Calculated properties

MgNiO3 (Pnma), (001) surface, 4.9 Å film
functional: PBEsol
surface energy: 1.24 J/m²

Ba2VO4 (I4/mmm), (001) surface, 13.3 Å film
functional: PBEsol
surface energy: 0.36 J/m²